DFT results

* baddeleyite (zirconia), nitrogen-on-oxygen substitution next to a fluorine-on-oxygen substitution, charge +1, spin 1/2, on the O site with 3 Zr at a mean 2.09 Å and the O site with 3 Zr at a mean 2.09 Å, about C1 symmetry, nucleus: Zr with 6 O at 2.06 to 2.30 Å and 1 N at 2.15 Å, 2.15 Å from the atom with the most spin: DFT-HSE06 (remark: this charge is never the stable one) e²qQ/h (⁹¹Zr) -22.7 MHz, η 0.39, net spin within the atom's Voronoi cell 0.006 electrons, site-projected net spin of s character (PAW sphere) -0.002 electrons, integrated d spin density inside the atomic PAW sphere -0.001 electrons, f component of the site's PAW-sphere spin magnetisation 0.001 electrons